## substrate-free Hf0.5Zr0.5O2 film 6 cation layers thick, cut parallel to the (100) plane of the antipolar Pbca crystal, Miller indices referred to a 10.0 × 5.2 × 5.1 Å cell, alternating Hf and Zr planes, 2 O replaced by NH per 27 Å² cell on each surface
one-shot HSE06 on r2SCAN+rVV10 orbitals and geometries results
remark: not checked against measurements; sensitive to the arrangement of H; the k-mesh can miss a band edge
bulk-referenced electron affinity (average of the two surfaces): 1.35 eV

## substrate-free ZrO2 film 6 cation layers thick, cut parallel to the (001) plane of the antipolar Pbca crystal, Miller indices referred to a 10.1 × 5.3 × 5.1 Å cell, under -1.5% biaxial strain, clean surfaces
one-shot HSE06 on r2SCAN+rVV10 orbitals and geometries results
remark: not checked against measurements; the k-mesh can miss a band edge
bulk-referenced electron affinity (average of the two surfaces): 2.35 eV